Computed values

| crystal | symmetry | method | volume [Å³ per atom] |
|---|---|---|---|
| ordered CoNiSi3.5Ge0.5 | Fmm2 | PET-OMat-S (machine-learned potential) | 13.3 |